First-principles data

DFT (r2SCAN) predicts that cubic NbTi2Zn(1 1 0) surface [F-43m, no. 216] has a work function φ of 3.6 eV.

DFT (r2SCAN) gives rhombohedral N2Y3(01-18) surface [R-3m, no. 166] a work function φ of 2.3 eV.

DFT (r2SCAN) predicts that cubic ReTa(2 1 0) surface [Pm-3m, no. 221] has a work function φ of 4.2 eV.

DFT (r2SCAN) gives tetragonal CdIn2Nd(2 1 1) surface [P4/mmm, no. 123] a work function φ of 3.5 eV.